Crystal, Symmetry, System, Theory, Calculated band gap [eV]
orthorhombic Cu5Ge, Cmmm, "(100) surface, 5.5 Å thick film", HSE06, 0.00